First-principles data

Formula & Space group & System & Method & Remark & Defect formation energy [eV] \\
\hline
CaMg8Al4 & C2/m, #12 & neutral oxygen interstitial (O_i), 26-atom cell, from the pure elements & LDA & doubtful: it includes the strain energy of another functional's geometry & -5.4 \\
Pt2NiCu5 & Pmmm, #47 & neutral copper vacancy (V_Cu) (site 4 of 4), 32-atom cell, from the pure elements & MACE-MPA-0 (machine-learned potential) & - & 1.3 \\
Mo6PtGa & Pm-3, #200 & neutral platinum vacancy (V_Pt), 32-atom cell, from the pure elements & PET-MAD-S 1.6 (machine-learned potential) & - & 4.1 \\
Y6C2N & C2/m, #12 & neutral carbon-on-nitrogen antisite defect (C_N), 36-atom cell, from the pure elements & r2SCAN+SOC & doubtful: it includes the strain energy of another functional's geometry & 2.4 \\
CdGa5Al5O16 & Cm, #8 & neutral oxygen vacancy (V_O) (site 1 of 12), 27-atom cell, from the pure elements & HSE06 & - & 4.0 \\
HfTa5Mo6 & Immm & neutral Hf-on-Ta antisite (site 1 of 3), 24-atom cell, from the pure elements & HSE06 & doubtful: it includes the strain energy of another functional's geometry & 0.8 \\
MgVI4 & - & neutral iodine-on-vanadium antisite defect (I_V) in a sheet, 36-atom cell, from the pure elements & r2SCAN & - & 4.3 \\
Ga5AlP6 & Pmm2, #25 & neutral phosphorus vacancy (V_P) (site 3 of 4), 24-atom cell, from the pure elements & SCAN+rVV10 & doubtful: it includes the strain energy of another functional's geometry & 3.8 \\
GeSi4C2 & Cm, #8 & neutral silicon vacancy (V_Si) (site 7 of 8), 42-atom cell, from the pure elements & LDA & doubtful: it includes the strain energy of another functional's geometry & 2.2 \\
Pt3Cu2Al10 & I4/mmm & neutral Al-on-Pt antisite (site 1 of 2), 30-atom cell, from the pure elements & PBEsol & doubtful & 2.9 \\
Y3PtAuAgIn3 & P3, #143 & neutral silver-on-indium antisite defect (Ag_In), 27-atom cell, from the pure elements & r2SCAN+SOC & doubtful: it includes the strain energy of another functional's geometry & 0.7 \\
MoMn2B4 & Immm, #71 & neutral boron vacancy (V_B) (3-fold site), 35-atom cell, from the pure elements & PBEsol & - & 0.8 \\
Ba3Sr2Ca & Cmmm, #65 & neutral native strontium interstitial (Sr_i), 24-atom cell, from the pure elements & HSE06 & doubtful: it includes the strain energy of another functional's geometry & 1.2 \\
Ni6InSn & P-6m2, #187 & neutral carbon interstitial (C_i), 24-atom cell, from the pure elements & vdW-DF2 & doubtful: it includes the strain energy of another functional's geometry & 1.3 \\
VPd5Au2 & I4/mmm, #139 & neutral vanadium vacancy (Vac_V), 32-atom cell, from the pure elements & r2SCAN+D3(BJ) & doubtful: it includes the strain energy of another functional's geometry & 2.3 \\
BaBe2ZnB2O6F2 & P-3, #147 & neutral boron-on-beryllium antisite defect (B_Be), 42-atom cell, from the pure elements & PBEsol & - & 4.2 \\
ZrCr2Al4 & I4/mmm, #139 & neutral aluminum-on-chromium antisite defect (Al_Cr), 28-atom cell, from the pure elements & OFR2 & doubtful: it includes the strain energy of another functional's geometry & -0.1 \\
ordered Hf0.25Zr0.75O2 & I-42m, #121 & neutral zirconium-on-hafnium antisite defect (Zr_Hf), 48-atom cell, from the pure elements & MACE-MPA-0 (machine-learned potential) & - & 0.6 \\
willemite-II Si3N4 & I-43d, #220 & neutral silicon vacancy (V_Si), 28-atom cell, N-rich & WC & doubtful: it includes the strain energy of another functional's geometry & 8.1 \\
In7P3As4 & R3m, #160 & neutral phosphorus vacancy (V_P) (site 1 of 3), 42-atom cell, from the pure elements & r2SCAN+D3(BJ) & doubtful: it includes the strain energy of another functional's geometry & 2.9 \\
V5Mo & P-3m1, #164 & neutral vanadium-on-molybdenum antisite defect, 36-atom cell, V-rich & PBEsol & - & 0.0 \\
Zr6MnIn2 & P-62m, #189 & neutral manganese-on-indium antisite defect (Mn_In), 27-atom cell, from the pure elements & r2SCAN & - & 2.2 \\
Ba2Ga3Al4Ge & P-4m2, #115 & neutral gallium vacancy (V_Ga) (4-fold site), 40-atom cell, from the pure elements & r2SCAN+SOC & doubtful: it includes the strain energy of another functional's geometry & 1.1 \\
ordered La2AsTe0.5S0.5 & Imma, #74 & neutral lanthanum vacancy (V_La) (next to 3 As, 1 S and 2 Te), 32-atom cell, from the pure elements & LDA & - & 3.6 \\
LaZnAl & C2/m, #12 & neutral carbon interstitial (C_i), 24-atom cell, from the pure elements & r2SCAN+SOC & doubtful: it includes the strain energy of another functional's geometry & 0.9 \\
Ga3Al3P5Sb & Cm, #8 & neutral native aluminum interstitial (Al_i), 36-atom cell, from the pure elements & r2SCAN & doubtful: it includes the strain energy of another functional's geometry & 3.7 \\
VMnGa & I4mm, #107 & neutral vanadium-on-gallium antisite defect, 27-atom cell, from the pure elements & mBEEF & doubtful: it includes the strain energy of another functional's geometry & -0.4 \\
NiCu2Al2 & R3m, #160 & neutral aluminum-on-copper antisite defect (Al_Cu) (next to 3 Al, 6 Cu and 3 Ni), 35-atom cell, from the pure elements & HSE06 & doubtful: it includes the strain energy of another functional's geometry & -0.9 \\
Sc3Si5 & P31m, #157 & neutral hydrogen interstitial (H_i), 24-atom cell, Sc-rich & rMS-RPBEl & doubtful: it includes the strain energy of another functional's geometry & 0.4 \\
CdZrF6 & Fm-3m, #225 & neutral zirconium vacancy (V_Zr), 32-atom cell, from the pure elements & PBEsol & - & 22.9 \\
CoFeNiO4 & Imma & neutral Ni vacancy, 28-atom cell, from the pure elements & PBEsol & doubtful & 1.6 \\
Ag5Cu2 & C2/m, #12 & neutral native silver interstitial (Ag_i), 35-atom cell, Cu-rich & PBEsol & doubtful: a label or description may not fit the structure that was computed & 2.7 \\